Simulation summary

amorphous SiO₂ surface with 4.1 OH groups per nm², band of the bend of OH bonded to Si (the highest in wavenumber of 3 such; one mode per cell) at the reacting site before the step O-H* + (O)2Hf(NEtMe)2* → (O)3Hf(NEtMe)* + HNEtMe (earlier: Hf(NEtMe)4 binds at O-H and loses NEtMe as HNEtMe, then the grafted group loses NEtMe as HNEtMe to another O-H), 1.5 nm² cell by PBEsol (remark: not checked against measurements; one small patch, and a learned potential made the glass) → out-of-plane IR intensity per cell 19 km/mol